First-principles data

W [Im-3m], uniaxial tension along [111] superimposed on a constant hydrostatic pressure of 8 GPa, other stress components relaxed, stress and strain relative to the hydrostatic state
functional: r2SCAN
d(W–W) (most elongated W–W bond, tensile strain ε = 12.5%): 3.061 angstrom
d(W–W) (most elongated W–W bond, tensile strain ε = 15%): 3.129 angstrom
d(W–W) (most elongated W–W bond, tensile strain ε = 17.5%): 3.197 angstrom
d(W–W) (most elongated W–W bond, tensile strain ε = 20%): 3.266 angstrom
d(W–W) (most elongated W–W bond, tensile strain ε = 22.5%): 3.334 angstrom
d(W–W) (most elongated W–W bond, tensile strain ε = 25%): 3.402 angstrom